Compound & Case & Theory & Remark & Result \\
\hline
outward O diffusion at Nb(110) & 1.6 O atoms/nm², from its most stable site up to 2.15 Å deep to that on the surface & BEEF-vdW + harmonic transition-state theory on rescaled rev-vdW-DF2 geometries and vibrations & - & log₁₀ rate constant (s⁻¹) at 200 °C 10.6; log₁₀ rate constant (s⁻¹) at 300 °C 11.0; log₁₀ rate constant (s⁻¹) at 400 °C 11.3 \\
Pca2₁ HfO2 with 6.25% Al on cation sites, compensated by vacancies on 1.56% of O sites & stress-free, one quasi-random Hf30Al2O63 cell, uniform polarization reversal through the tetragonal structure & PBEsol & the same calculation in r2SCAN+rVV10 missed its lab check; the tetragonal structure is distorted; real films switch at far lower fields & intrinsic coercive field for forward switching, from the steepest slope of the energy path 12.0 MV/cm; E_c,int from the path's maximum slope, backward direction 8.9 MV/cm \\
reaction Ru(EtCp)(dmpd)* → Ru(CH3C(CH)CHC(CH2)CH3)(EtCp)* + H* on Ru(0001) precovered with 1.3 dmpd per nm² & 1.59 nm² cell, dmpd: 2,4-dimethylpentadienyl & optB88-vdW//rev-vdW-DF2 & the same calculation in rev-vdW-DF2 missed its lab check on clean surfaces' barriers; any barrier to entering the layer is left out & TS energy vs. gas-phase reactant -0.44 eV \\
aqueous Si-O scission with H2F3⁻ as the etching species (Si(OSiH3)F2-OSiH3 cluster for SiO2) & 3 further explicit waters, etchant at 1 mol/L, associative path & ωB97M-V/SMD//B3LYP-D4 & this method missed its lab check & ΔG(separated reactants → reactant complex) at 25 °C 18.1 kJ/mol; Gibbs free energy of the first transition state (Si-F bond formation and H transfer) relative to the separated reactants at 25 °C 32.3 kJ/mol; free energy of intermediate 1 (adduct) at 25 °C with respect to the separated reactants 3.5 kJ/mol; ΔG‡ of TS2 measured from the separated reactants at 25 °C (Si–F formation with 2 H transfers) 24.9 kJ/mol; relative Gibbs energy of the adduct INT2 (25 °C, separated reactants as zero) -3.0 kJ/mol; relative Gibbs energy of intermediate 3 (adduct, 25 °C, separated reactants = 0) -1.8 kJ/mol \\
AlMe2(OiPr) adsorbed on bare AlN(10-10) & coverage 0.59 per nm², intact & RPBE-D3//r2SCAN+rVV10 & not checked against measurements; counts from the monomer, though the vapour can be largely dimers; at best metastable, as a reacted form is lower in r2SCAN+rVV10 & adsorption energy E_ads (negative = exothermic) -3.69 eV \\
Ti(N(CH3)2)(ads) on Al3Ti(110) with outermost Al layer & - & rev-vdW-DF2 & the program warned about an electronic state & sum of net atomic Bader charges over the adsorbate 0.02 e; Δφ on adsorption at 1.4 nm² per adsorbate -0.60 eV; largest harmonic frequency of the adsorbed species 2983 cm^-1 \\
Ru substituting for Sc at the Σ5 (310)[001] symmetric tilt grain boundary in L1_2-Al3Sc & one solute atom per 1.06 nm² & RPBE & not checked against measurements & Δ(2γ_int) per solute atom in the Rice-Wang model, solute in the as-cleaved position (negative = embrittling) 1.34 eV \\
a-InGaZnO4 model prepared by cooling at 270 K/ps & In atom (bonded to 5 O and 1 H; to 6 O without the defect; 2.30 Å from the defect) at an O vacancy holding one H (charge +1; as H on metal; the missing O was bonded to 2 In, 1 Ga and 1 Zn; nearest metals Ga at 1.8 Å, In at 2.2 Å, In at 2.3 Å, Zn at 2.4 Å and In at 3.6 Å) & r²SCAN & such values missed their lab check, which had only other elements; a learned potential made the glass & ¹¹⁵In C_Q 213 MHz; η_Q 0.20 \\